DFT results

AgCu2STe (P21/m) by DFT (r2SCAN) => ε2 at 3 eV excluding the intraband (Drude) term 5.0, ε2 at 5 eV excluding the intraband (Drude) term 7.9
CoRuO4 (P21/c) by r2SCAN+U => rate of change of the band gap with pressure -10.3 meV/GPa, calculated hydrostatic deformation potential of the gap (dE_g/dlnV) 2.18 eV, calculated logarithmic volume derivative of the minimum direct bandgap 1.41 eV, slope of ln(magnetic moment) vs. ln(volume) 0.57, K 211 GPa